DFT results

Sn₃SiCGe₃ [No. 38] was studied in PBEsol (remark: doubtful: the cell and its end members may not have kept one structure), where its energy of mixing from Si4CGe3 and Sn4CGe3 in the Amm2 structure equals 31.25 meV/atom.